Computed values

Calculations on the reaction Ti(NMe2)3* → Ti(NMe2)2* + NMe2* (further dissociation; following Ti(NMe2)4 → Ti(NMe2)3* + NMe2*; the grafted Ti is bonded to three Ru of the surface) on uncovered Ru(0001) surface (surface supercell of 1.01 nm²) with r2SCAN+rVV10 yield a Bader charge of the reacting Ru atom at the transition state of 0.09 e, a Bader charge of the reacting Ti atom at the transition state of 1.70 e and a Bader charge of the reacting N atom at the transition state of -1.12 e.